Computed values

Formula, Symmetry, Theory, Atomic volume [Å³/atom]
Co7Al2, P-3m1, PET-OMat-S (machine-learned potential), 11.4